Computed values

orthorhombic CaMgTi4O8 [Amm2] by AM05+U => density of electronic states g(E) within roughly 0.4 eV on either side of the Fermi level 0.426 states/eV per atom
r-TiAl2, niobium replacing aluminum (next to 8 Al and 4 Ti), site fraction 1/16 by HSE06 => density of electronic states g(E) within roughly 0.4 eV on either side of the Fermi level 0.361 states/eV per atom
trigonal GeBrAt [P3m1], neutral astatine monovacancy, 27-atom supercell, referenced to the pure elements by HSE06 (remark: doubtful: it includes the strain energy of another functional's geometry) => defect formation enthalpy ΔHf 2.57 eV
monoclinic In3GaP4 [Pm], iron replacing gallium, site fraction 1/4 by r2SCAN => net spin magnetic moment per cell 5 μB, highest spin moment of any atom 3.594 μB
tetragonal Ga5PAs4 [I-4m2], (100)-oriented surface, 6.0 Å thick film by WC => electron affinity 4.78 eV
tetragonal Al2BP2As [I-4m2], (100)-oriented surface, 3.6 Å thick film by PBEsol => specific surface energy 0.68 J m-2
MnGe2 [I4/mcm] by PBEsol => density of electronic states g(E) within roughly 0.4 eV on either side of the Fermi level 0.674 states/eV per atom, degree of spin polarisation around EF 7.43 %, highest spin moment of any atom 1.525 μB
tetragonal Cd2Hg2SeTe3 [P-4m2], gallium replacing mercury, site fraction 1/8 by PET-OMat-S (machine-learned potential) => substitutional energy -0.27 eV
rhombohedral Mg2YCu9 [R-3m] by HSE06 => density of electronic states g(E) within roughly 0.4 eV on either side of the Fermi level 0.350 states/eV per atom
C49 TiSi2 [Cmcm], neutral titanium monovacancy, 30 atoms/cell by OFR2 => density of electronic states g(E) within roughly 0.4 eV on either side of the Fermi level 0.284 states/eV per atom
monoclinic Ga4AlAs5 [Cm], neutral arsenic on the gallium site (site 4 of 4), 30 atoms/cell by r2SCAN => mean outward relaxation of the nearest neighbours around the defect 0.143 angstrom, largest displacement of a host atom 0.185 angstrom
tetragonal Ta3Ge2 [P4/mbm], (100)-oriented surface, 10.2 Å thick film by HSE03 => work function φ 4.44 eV
monoclinic VSn3S6Se2 [Cm], neutral tin monovacancy (next to 4 S and 2 Se), 24 atoms/cell by r²SCAN+D3(BJ)-ATM => calculated largest gap near EF 0.648 eV, calculated electronic gap between occupied and empty levels 0.648 eV
orthorhombic LaPS [Pnma] by HSE06 => ΔEf -1.85 eV/atom
trigonal Mg3IrCu2 [P-3m1], (10-10)-oriented surface, 7.6 Å thick film by rev-vdW-DF2 => calculated E_gap 0.00 eV
hexagonal Mn3Cu4Ge2 [P-62m], (10-10)-oriented surface, 6.0 Å thick film by HSE06 => work function φ 4.40 eV